Simulation summary

Formula; Symmetry; Case; Functional; Remark; Energy of substitution [eV]
rhombohedral NiIrGe2Si2; No. 166; As on the Ge site (As(Ge)), 1 in 8; SevenNet-0 (machine-learned potential); -; 0.04
hexagonal Li2Ba2SbBi; No. 187; As on the Bi site (As(Bi)), 1 in 4; DFT (PBEsol); -; -0.24
tetragonal Ti2HfN3; No. 129; C on the N site (C(N)) (next to 6 Ti), 1 in 24; SevenNet-l3i5 (machine-learned potential); -; 1.41
orthorhombic VAlO4; No. 30; S on the O site (S(O)) (next to 2 Al and 1 V), 1 in 16; DFT (PBEsol); -; 3.89
CaTi2O4-type Al2MgO4; -; Te on the Al site (Te(Al)), 1 in 12; MS2; doubtful: it includes the strain energy of another functional's geometry; 9.82
cubic W5Ta3; No. 229; Zr on the Ta site (Zr(Ta)), 1 in 12; r2SCAN meta-GGA; -; 1.00
tetragonal Mg5Ca2As3N2; No. 139; Sn on the As site (Sn(As)) (12-fold site), 1 in 12; HSE06 hybrid DFT; -; 1.12
tetragonal SnGa2CdAs4; No. 121; Sc on the Sn site (Sc(Sn)), 1 in 5; HSE06 hybrid DFT; doubtful: it includes the strain energy of another functional's geometry; -0.69
trigonal SnHf4Se8Te2; No. 156; Br on the Te site (Br(Te)) (site 1 of 2), 1 in 6; HSE06+D3(BJ); -; -0.78
La8Rh5Co; I-4; Pd substituting for Rh (site 1 of 2), 1 in 10; optB88-vdW; doubtful: it includes the strain energy of another functional's geometry; -0.28
A15 Mo3Pt; Pm-3n; Ni substituting for Mo, 1 in 24; r2SCAN meta-GGA; -; 0.35
cubic SnCuCoSc; No. 216; Au on the Cu site (Au(Cu)), 1 in 8; HSE06 hybrid DFT; -; -0.04
SO3; P21/c; Pd substituting for S, 1 in 8; rev-vdW-DF2; doubtful: two programs disagree under rev-vdW-DF2; 6.14
tetragonal Bi2SnGa2; No. 139; Pb on the Sn site (Pb(Sn)), 1 in 5; HSE06 hybrid DFT; -; -0.12
trigonal ZrHf2Se2Te4; No. 156; Sb on the Se site (Sb(Se)) (next to 3 Zr), 1 in 8; rVV10; -; 2.01
tavorite LiFeSO4F; P-1; Nb substituting for S, 1 in 4; r²SCAN+rVV10; doubtful: it includes the strain energy of another functional's geometry; -4.07
TaW3N4; Pmm2; Sn substituting for W (site 2 of 3), 1 in 12; DFT (PBEsol); -; 2.81
tetragonal InAg2BSe4; No. 82; Tl on the In site (Tl(In)), 1 in 4; AM05; doubtful: it includes the strain energy of another functional's geometry; 0.86
monoclinic Cs3BP2; No. 15; Sn on the P site (Sn(P)), 1 in 8; PET-OMat-S (machine-learned potential); -; 2.05
HgInCl; I4/mmm; Pb substituting for In, 1 in 10; r²SCAN+rVV10; -; 0.44
rhombohedral ordered BaGa0.5Al0.5; No. 160; Cu on the Ga site (Cu(Ga)), 1 in 7; rev-vdW-DF2; doubtful: it includes the strain energy of another functional's geometry; 1.03
beta-TeI; C2/m; Sb substituting for Te (5-fold site), 1 in 12; SevenNet-l3i5+D3(BJ) (machine-learned potential); -; -0.28
RbNbCl6; R-3m; S substituting for Cl, 1 in 24; DFT (PBEsol); -; 2.62
rhombohedral In4CdP4S; No. 160; Ge on the In site (Ge(In)) (site 4 of 4), 1 in 16; r2SCAN meta-GGA; -; 1.53
monoclinic ordered Hf0.25Ti0.75Ge0.5Si1.5; No. 5; As on the Ge site (As(Ge)) (10-fold site), 1 in 6; r2SCAN meta-GGA; -; -0.42
Pt3Cu5; Cmmm; Zn substituting for Cu (site 1 of 3), 1 in 20; DFT (PBEsol); -; -0.78
trigonal MgCa2BaSi2O8; No. 147; Ag on the Ca site (Ag(Ca)), 1 in 6; HSE06 hybrid DFT; doubtful: it includes the strain energy of another functional's geometry; 7.96
trigonal Cu2Mg2Ba3Sb4; No. 164; Sn on the Sb site (Sn(Sb)) (4-fold site), 1 in 16; HSE06 hybrid DFT; doubtful: it includes the strain energy of another functional's geometry; 1.83
Pb3SnSe2Te2; P4mm; Li substituting for Sn, 1 in 4; rVV10; -; -0.64
rhombohedral PbCs4Br6; -; Ga on the Pb site (Ga(Pb)), 1 in 4; r2SCAN meta-GGA; -; 1.64
Ti2Ni-type RhHf2; -; Ta on the Hf site (Ta(Hf)) (6-fold site), 1 in 16; MACE-MPA-0 (machine-learned potential); -; 0.51
orthorhombic ordered Hf0.5Zr1.5N; No. 65; Mo on the Hf site (Mo(Hf)), 1 in 4; DFT (PBEsol); -; 1.40